{"formula": "Ta2W2Ir", "sg": "I4/mmm, No. 139", "xc": "HISS", "average volume per atom [Å^3/atom]": 16.2}
{"formula": "YWN3", "sg": "R3c", "case": "-3% uniaxial strain along [11-20], other dimensions held", "xc": "r2SCAN", "calculated bandgap energy [eV]": 1.84}
{"formula": "Pb3SeTe2", "sg": "Immm, No. 71", "case": "(001)-plane biaxial strain: -1%", "xc": "SevenNet-l3i5 (machine-learned potential)", "strain energy [meV per atom]": 1.544, "mean biaxial stress (tension positive) [GPa]": -0.747}
{"formula": "Ca2HfSnO6", "sg": "C2/m, No. 12", "xc": "r²SCAN+rVV10", "electron band mass [m_e]": 0.55}
{"formula": "SnF4", "sg": "I-43m, No. 217", "xc": "LDA", "remark": "without LO-TO splitting", "top zone-centre optical mode [cm^-1]": 586}
{"formula": "TaMoInC", "sg": "P-6m2, No. 187", "xc": "PET-MAD-S 1.6 (machine-learned potential)", "Hill shear modulus [GPa]": 69.36, "VRH-averaged elastic modulus E [GPa]": 181.1, "stiffness matrix element C11 [GPa]": 226.1, "stiffness matrix element C12 [GPa]": 96.71, "stiffness matrix element C13 [GPa]": 124.8, "stiffness matrix element C33 [GPa]": 267.4}
{"formula": "TaRuAl", "sg": "I4mm, No. 107", "xc": "PET-MAD-S 1.6 (machine-learned potential)", "ΔH_f [eV per atom]": -0.47}
{"formula": "Ga4BAs3Sb2", "sg": "R3m, No. 160", "case": "at the lattice parameters of Al4BAs3Sb2", "xc": "r2SCAN", "density of electronic states g(E) within roughly 0.2 eV on either side of the Fermi level [states/eV per atom]": 0.051}
{"formula": "TaNb2Au3", "sg": "P4/mmm, No. 123", "xc": "r2SCAN", "intrinsic resistivity at 300 K [uOhm cm]": 14.5}
{"formula": "BaO4Br2", "sg": "Ccce, No. 68", "xc": "r²SCAN+D3(BJ)", "calculated lowest direct band-gap energy E_dir [eV]": 2.157}
{"formula": "Mn3PtAs", "sg": "P-4m2", "xc": "PBEsol", "magnetic moment [μ_B/atom]": 0.00}
{"formula": "Rb3RhF6", "sg": "R-3, No. 148", "xc": "HSE12", "calculated bandgap energy [eV]": 5.50}
{"formula": "In5NP3As", "sg": "Imm2, No. 44", "case": "-3% strain along the [100] axis, no transverse cell relaxation", "xc": "r2SCAN", "lowest zone-center optical phonon frequency (negative if imaginary) [cm^-1]": 43.59}
{"formula": "Hf3Zn2In", "sg": "P4/mmm, No. 123", "xc": "PBEsol", "basal-plane ρλ [10⁻¹⁶ Ω m²]": 9.551, "(ρλ)_c [10⁻¹⁶ Ω m²]": 23.65, "Hill-averaged Poisson ratio": 0.304, "polycrystalline longitudinal sound velocity [km s⁻¹]": 3.965, "polycrystalline shear wave velocity [km s⁻¹]": 2.104, "Debye temperature (elastic) [K]": 264.9}
{"formula": "LaCoGa3", "sg": "I4mm, No. 107", "xc": "r2SCAN", "average volume per atom [Å^3/atom]": 18.7}
{"formula": "Hf3Ga5", "sg": "Pmmm, No. 47", "xc": "r2SCAN", "ΔH_f [eV per atom]": -0.47}